DFT results

Crystal & Space group & Case & Theory & Remark & Result \\
\hline
amorphous Si3N4 film surface with NH2 and NH site densities of 4.3 and 4.3 nm⁻², respectively & - & reaction [C4H7O2]* + Mo(CO)6 → [C4H7O2]Mo(CO)5* + CO at a full inhibitor layer of butanoic acid (bound by nPrCOOH + NH2* → C4H7O2* + NH3; 4.3 per nm²), less one molecule per cell,, 1.16 nm² surface unit cell & HSE06-D3(BJ)//r2SCAN+rVV10 & not checked against measurements; its edge-sharing tetrahedra may be unusually reactive; one patch of a glass that a learned potential made; the slab has a lower form & TS energy relative to separated reactants 0.79 eV; ETS − EIS, with the adsorbed state as initial state (IS) 1.45 eV; adsorbed-product state energy with respect to the isolated reactants 0.47 eV; energy of the separated products relative to the separated reactants 0.53 eV \\
amorphous indium gallium zinc oxide with an atomic ratio of In:Ga:Zn = 10:1:1 & - & O atom (bonded to 4 In; 2.36 Å from the defect) at an O vacancy holding one H (charge -1; as H on metal; the missing O was bonded to 4 In; nearest metals In at 2.2 Å, In at 2.4 Å, In at 2.5 Å, In at 2.6 Å and In at 2.6 Å) & LAK on r2SCAN geometries & such values missed their lab check; a learned potential made the glass; it may ionize in a larger cell; metals trap two of the electrons, and in HSE06 such forms are almost never as stable as charge +1 & ¹⁷O quadrupole coupling C_Q (eQV_zz/h) 2.20 MHz \\
interstitial H in non-crystalline InGaZnO4 & - & -1 charge, hydroxyl H on an O linked to Zn at 1.92, 2.15 Å and In at 2.18 Å, next O at 1.7 Å from H & DFT-r2SCAN & a learned potential made the glass; this method's wavenumbers just missed their lab check & ν_O-H (harmonic) 3205 1/cm; d(O–H) 0.989 Å; Bader charge on H 0.62 e \\
pseudomorphic Hf overlayer on single-layer WS2 & - & - & rev-vdW-DF2 & the same calculation in r2SCAN+rVV10 missed its lab check on wetting & incremental formation energy per atom of layer 1 vs. unstrained bulk metal (negative values indicate wetting) 1.23 eV; differential formation energy per atom of monolayer 2 (reference: unstrained bulk metal) -0.27 eV; differential formation energy per atom of monolayer 3 (reference: unstrained bulk metal) 0.03 eV; change in surface free energy from the first ML at 0 K, with the metal chemical potential set to the bulk metal 2.26 J/m^2; mean adatom binding energy in the first ML, gas-phase atom reference (positive = bound) 5.25 eV \\
GaN in the B4 (wurtzite) structure & - & biaxially strained (+3%) (0001) film, coherent polarization reversal through the layered hexagonal phase & DFT (LDA) & the same calculation in r2SCAN+rVV10 missed its lab check; real films switch at far lower fields & Ec,int from the path's maximum slope, forward direction 35.1 MV/cm; Ec (intrinsic, max. path slope, backward) 35.0 MV/cm \\
adsorbate-free CoSi2(111) cut to expose an intact Si-Co-Si sandwich layer & - & O atom (bonded to C, and to Si of the surface; accepting an H bond from O) of intact adsorbed acetylacetone (enol), adsorbed at an areal density of 0.91/nm² & r2SCAN+rVV10 & - & bonded O–C distance 1.48 Å; d(O–Si_surf) 1.70 Å; H···A distance as acceptor A in O–H···A 1.58 Å; vertical position with respect to the top non-H surface atom prior to adsorption 1.6 Å \\
monoclinic HfO2 & - & interstitial B (B_i), charge +2, spin 1/2, about C1 symmetry, nucleus: B with 3 O at 1.44 to 1.48 Å and 3 Hf at 2.60 to 2.71 Å, part of the defect and with the most spin & DD-PBE0 on HSE06 geometries & this charge is never the stable one; the sign means little, as η is near 1 & ¹¹B quadrupolar coupling constant CQ -0.33 MHz \\
Si–Si bond rupture in aqueous medium with F⁻ as the etching species (silicon represented by the cluster SiH2(OH)–SiH2SiH3) & - & microsolvated by 3 extra waters, 1 mol/L etchant, associative route & DLPNO-CCSD(T)/CBS//B3LYP-D4 plus ωB97M-V/SMD solvation & this method missed its lab check & ΔG of the reactant complex vs. separated reactants (25 °C) 21.3 kJ/mol; relative Gibbs energy of TS1 (Si-F formation, 25 °C, separated reactants taken as zero) 53.1 kJ/mol; ΔG of the first intermediate (adduct) vs. separated reactants at 25 °C 37.5 kJ/mol; G_rel of the second TS (Si–Si bond rupture, 25 °C, zero at the isolated reactants) 53.5 kJ/mol; Gibbs free energy of the second intermediate (bond cleaved, new group on the central atom) relative to the separated reactants at 25 °C 39.1 kJ/mol; Gibbs free energy change at 25 °C from the isolated reactants to the third transition state (transfer of hydrogen) 37.0 kJ/mol \\
TaSi2 & #180 & Si on Ta's site at the stacking fault on (0001), one half-crystal displaced by 1/6[2-1-10] relative to the other & DFT-r2SCAN & not checked against measurements; a lower structure may be missing & E_seg at the site nearest the fault plane, negative for binding -0.051 eV; Δγ per 1% of sites (dilute random solution estimate) 0.9 mJ/m² \\
surface reaction CH3N(CH2)CH3* + O* ⟶ CH3N(CH)CH3* + OH* on the Ru(0001) slab & - & - & harmonic transition-state theory on r2SCAN+rVV10//rev-vdW-DF2 & the same calculation in rev-vdW-DF2 missed its lab check on barriers & log10 of the forward rate coefficient in s⁻¹ per surface site at 200 °C, for unit coverages of the reactants -2.2; log10 of the forward rate coefficient in s⁻¹ per surface site at 300 °C, for unit coverages of the reactants 0.5; log10 of the forward rate coefficient in s⁻¹ per surface site at 400 °C, for unit coverages of the reactants 2.4; base-10 logarithm of the per-site reverse rate constant in s⁻¹ at 300 °C and unit coverages 4.6 \\
gaseous C2H4 & - & 10 Pa partial pressure, N2 buffer gas at 100 Pa & unimolecular rate theory on ωB97M(2)//PBE0-D3(BJ) & the same calculation in ωB97M-V missed its lab check on main-group rates; faster routes may be missing & log₁₀ k_uni,tot (s⁻¹), upper bound for one-step decomposition at T = 100 °C -49.3; log₁₀ k_uni,tot (s⁻¹), upper bound for one-step decomposition at T = 200 °C -35.7; log₁₀ k_uni,tot (s⁻¹), upper bound for one-step decomposition at T = 300 °C -27.0; log₁₀ k_uni,tot (s⁻¹), upper bound for one-step decomposition at T = 400 °C -20.8 \\
the gas-phase dissociation tBuNHNH2 → CH3C(CH2)(CH3)NHNH2 + H & - & parent molecule: tert-butylhydrazine & PBE0-D3(BJ)//ωB97X-D3(BJ) & not checked against measurements & energy required to break the bond at T = 0 K 4.15 eV \\
Mo(110) (clean surface) & - & reaction Zr(NMe2)4 → C8H23N4Zr* + H* (by C-H scission; Zr(NMe2)4 = tetrakis(dimethylamido)zirconium), 1.12 nm² surface unit cell & optB88-vdW//r2SCAN+rVV10 & not checked against measurements & reaction energy to the adsorbed products relative to the separated reactants (annealed surface) -4.08 eV \\
interstitial H near the interface of nitrided SiO2 on 4H-SiC(11-20) & - & depth of 1.5 Å in amorphous SiO2 from interface 2, 1 N neighbor(s) in charge state +1, 1 Si neighbor(s) in charge state -1 & DFT-r2SCAN & one site in one model; its depth differs with its charge; the same calculation in HSE06 missed its lab check & Et − Ev (+1/-1), 4H-SiC 2.09 eV \\
the reaction CHCHCHCCO* → CHCHCH* + CCO* on Cu(111) & - & - & harmonic transition-state theory on rev-vdW-DF2 & this method missed its lab check on barriers & log10(k1/s⁻¹), forward step, T = 200 °C 4.4; log10(k1/s⁻¹), forward step, T = 300 °C 5.9; log10(k1/s⁻¹), forward step, T = 400 °C 6.9; base-10 logarithm of the per-site reverse rate constant in s⁻¹ at 300 °C and unit coverages 7.5 \\
EtOH adsorbed on bare monoclinic ZrO2(-111) & - & molecular adsorption, coverage 0.75 nm⁻² & r2SCAN+rVV10 & - & minimum O-Zr distance between adsorbate O and surface Zr 2.25 Å; d_min(H···O) of O-H···O hydrogen bonds, adsorbate H to acceptor 1.51 Å; largest change in O-H bond length on adsorption 0.077 Å \\